Calculated properties

Al₂BPAs₂ in P3m1, No. 156, +1% isotropic strain within the (0001) plane by HSE12s => calculated E_gap 1.0 eV